Simulation summary

At the harmonic transition-state theory on rev-vdW-DF2 level, the elementary step CH* -> C* + H* on the Co(0001) surface (remark: this method missed its lab check on barriers) shows a log10 of the forward rate coefficient in s⁻¹ at 200 °C of 3.3, a log10 of the forward rate coefficient in s⁻¹ at 300 °C of 5.1, a log10 of the forward rate coefficient in s⁻¹ at 400 °C of 6.3 and a lg(k_rev/s⁻¹) at 300 °C, site-normalised, unit coverages of 7.0.

At the harmonic transition-state theory on RPBE//rev-vdW-DF2 level, the reaction CH₂ICHO* + O* → CH₂ICO* + OH* on the Ru(0001) surface (remark: only an estimate, as no saddle converged; a reactant or product has no intact minimum) shows a 200 °C forward rate constant per site at unit coverages, log10(k/s⁻¹) of 4.9, a 300 °C forward rate constant per site at unit coverages, log10(k/s⁻¹) of 6.5 and a 400 °C forward rate constant per site at unit coverages, log10(k/s⁻¹) of 7.7.

According to harmonic transition-state theory on RPBE//rev-vdW-DF2, the dissociation step *CH₃NCH → *CH₃N + *CH on the (111) facet of Al₃Sc terminated by both Al and Sc has a log10 of the forward rate coefficient in s⁻¹ at 200 °C of 3.8, a log10 of the forward rate coefficient in s⁻¹ at 300 °C of 5.5, a log10 of the forward rate coefficient in s⁻¹ at 400 °C of 6.6 and a lg(k_rev/s⁻¹) at 300 °C, site-normalised, unit coverages of 1.0.

According to harmonic transition-state theory on rev-vdW-DF2, the reaction H2* + Cl* → HCl* + H* on Rh(111) (remark: this method missed its lab check on barriers; only an estimate, as no saddle converged) has a 200 °C forward rate constant per site at unit coverages, log10(k/s⁻¹) of -1.7, a 300 °C forward rate constant per site at unit coverages, log10(k/s⁻¹) of 0.9, a 400 °C forward rate constant per site at unit coverages, log10(k/s⁻¹) of 2.6 and a lg(k_rev/s⁻¹) at 300 °C, site-normalised, unit coverages of 8.2.

At the harmonic transition-state theory on r2SCAN+rVV10//rev-vdW-DF2 level, dissociation of adsorbed SiBrCl₃ into SiBrCl₂* and Cl* on Si-terminated Mo₅Si₃(110) (remark: the same calculation in rev-vdW-DF2 missed its lab check on barriers) shows a log10 of the forward rate coefficient in s⁻¹ at 200 °C of 5.7, a log10 of the forward rate coefficient in s⁻¹ at 300 °C of 6.8, a log10 of the forward rate coefficient in s⁻¹ at 400 °C of 7.7, a lg(k_rev/s⁻¹) at 300 °C, site-normalised, unit coverages of -6.5 and a log10 of the reactive uptake coefficient per gas-surface collision at T = 300 °C of -6.0.

At the harmonic transition-state theory on r2SCAN+rVV10//rev-vdW-DF2 level, the loss of one O atom from adsorbed CC(O)CO to the Mo(111) surface, leaving CC(C)O* and O* (remark: the same calculation in rev-vdW-DF2 missed its lab check on barriers) shows a log10 of the forward rate coefficient in s⁻¹ at 200 °C of 3.7, a log10 of the forward rate coefficient in s⁻¹ at 300 °C of 5.4, a log10 of the forward rate coefficient in s⁻¹ at 400 °C of 6.6 and a lg(k_rev/s⁻¹) at 300 °C, site-normalised, unit coverages of -2.9.

According to harmonic transition-state theory on r2SCAN+rVV10//rev-vdW-DF2, the reaction chain-C6* → 2 CCC* on Al/Ni-terminated NiAl(110) (chain-C6: a chain of bare carbon atoms) (remark: the same calculation in rev-vdW-DF2 missed its lab check on barriers) has a log10 of the forward rate coefficient in s⁻¹ at 200 °C of -2.0, a log10 of the forward rate coefficient in s⁻¹ at 300 °C of 0.4, a log10 of the forward rate coefficient in s⁻¹ at 400 °C of 2.1 and a lg(k_rev/s⁻¹) at 300 °C, site-normalised, unit coverages of 5.4.

At the harmonic transition-state theory on RPBE//rev-vdW-DF2 level, the reaction CHCHCHCHCHCHCHCH* + O* → CHCHCHCHCHCHCCH* + OH* on the Cu(111) surface shows a 200 °C forward rate constant per site at unit coverages, log10(k/s⁻¹) of 1.8, a 300 °C forward rate constant per site at unit coverages, log10(k/s⁻¹) of 3.9, a 400 °C forward rate constant per site at unit coverages, log10(k/s⁻¹) of 5.3 and a lg(k_rev/s⁻¹) at 300 °C, site-normalised, unit coverages of 2.3.

At the harmonic transition-state theory on rev-vdW-DF2 level, CH₂OH(ads) → CHOH(ads) + H(ads) on Al-terminated θ-phase CuAl₂(001) (remark: this method missed its lab check on barriers) shows a log10 of the forward rate coefficient in s⁻¹ at 200 °C of -1.6, a log10 of the forward rate coefficient in s⁻¹ at 300 °C of 1.0, a log10 of the forward rate coefficient in s⁻¹ at 400 °C of 2.7 and a lg(k_rev/s⁻¹) at 300 °C, site-normalised, unit coverages of 0.5.

At the harmonic transition-state theory on rev-vdW-DF2 level, the bond-breaking step that turns adsorbed CH₂ into adsorbed CH plus hydrogen adatom on Al/Ir-terminated IrAl(110) (remark: this method missed its lab check on barriers) shows a log10 of the forward rate coefficient in s⁻¹ at 200 °C of 7.9, a log10 of the forward rate coefficient in s⁻¹ at 300 °C of 8.8, a log10 of the forward rate coefficient in s⁻¹ at 400 °C of 9.5 and a lg(k_rev/s⁻¹) at 300 °C, site-normalised, unit coverages of 5.6.

According to harmonic transition-state theory on RPBE//rev-vdW-DF2, the reaction Ti(CH3CH(CH3)O)4(NH2)* → Ti(CH3CH(CH3)OH)(CH3CH(CH3)O)3(NH)* on N/Ti-terminated TiN(100) has a log10 of the forward rate coefficient in s⁻¹ at 200 °C of -0.8, a log10 of the forward rate coefficient in s⁻¹ at 300 °C of 1.6, a log10 of the forward rate coefficient in s⁻¹ at 400 °C of 3.4 and a log10 of the reverse rate coefficient in s⁻¹ at 300 °C of 10.9.

At the harmonic transition-state theory on RPBE//rev-vdW-DF2 level, the reaction Al(CH3)3* → Al(CH3)2* + CH3* on Al-terminated RuAl(100) precovered with 1.9 tmm per nm² (1.07 nm² cell, tmm: trimethylenemethane) (remark: may be too fast, as any rise to the separated fragments isn't counted) shows a log10 of the forward rate coefficient in s⁻¹ at 200 °C of 1.0, a log10 of the forward rate coefficient in s⁻¹ at 300 °C of 3.0, a log10 of the forward rate coefficient in s⁻¹ at 400 °C of 4.5 and a log₁₀ of the reaction probability per gas-surface collision at 300 °C, without blocking by the layer of -15.3.

According to harmonic transition-state theory on optB88-vdW//rev-vdW-DF2, the reaction HCl* → Cl* + H* on Si-terminated tetragonal MoSi2(112) precovered with 8.1 Cl per nm² (1.24 nm² cell) (remark: the same calculation in rev-vdW-DF2 missed its lab check on clean surfaces' barriers; the surface itself rearranges; the layer rearranges into a lower form than its reference; the layer has a lower arrangement that the search missed; counts from the reactant's rearranged layer; the top may be too high, as its layer is in a higher form than the reactant's; may include a further rebuilding of the surface) has a log10 of the forward rate coefficient in s⁻¹ at 200 °C of 1.2, a log10 of the forward rate coefficient in s⁻¹ at 300 °C of 3.0 and a log10 of the forward rate coefficient in s⁻¹ at 400 °C of 4.2.

At the harmonic transition-state theory on optB88-vdW//rev-vdW-DF2 level, the reaction Al(C2H5)3F* + RhF5* → Al(C2H5)2F* + Rh(C2H5)F5* on Al/Rh-terminated RhAl(110) (remark: the same calculation in rev-vdW-DF2 missed its lab check on barriers; a bond is so stretched that an adsorbate may be little more than its pieces; the barrier may be far too high, as the path may not begin at the reactant's lowest pose; the path may not begin at the reactant's pose; only an estimate, as no saddle converged; a reactant or product has no intact minimum) shows a 200 °C forward rate constant per site at unit coverages, log10(k/s⁻¹) of -5.7, a 300 °C forward rate constant per site at unit coverages, log10(k/s⁻¹) of -2.4 and a 400 °C forward rate constant per site at unit coverages, log10(k/s⁻¹) of -0.1.

According to harmonic transition-state theory on RPBE//rev-vdW-DF2, cleavage of SiHN(CH₃)₂* into N(CH₃)₂* and SiH* on δ-Ni₂Si(100) terminated by Ni (axis convention b < a < c) has a log10 of the forward rate coefficient in s⁻¹ at 200 °C of -1.9, a log10 of the forward rate coefficient in s⁻¹ at 300 °C of 0.6, a log10 of the forward rate coefficient in s⁻¹ at 400 °C of 2.4 and a lg(k_rev/s⁻¹) at 300 °C, site-normalised, unit coverages of 6.0.

According to harmonic transition-state theory on optB88-vdW//rev-vdW-DF2, the loss of one H atom from adsorbed CH₃CH₂C(O)CHCCHCH to the Ir(211) surface, leaving CH₃CH₂C(O)CHCCHC* and H* (remark: the same calculation in rev-vdW-DF2 missed its lab check on barriers) has a log10 of the forward rate coefficient in s⁻¹ at 200 °C of 4.7, a log10 of the forward rate coefficient in s⁻¹ at 300 °C of 6.3, a log10 of the forward rate coefficient in s⁻¹ at 400 °C of 7.3 and a lg(k_rev/s⁻¹) at 300 °C, site-normalised, unit coverages of 4.1.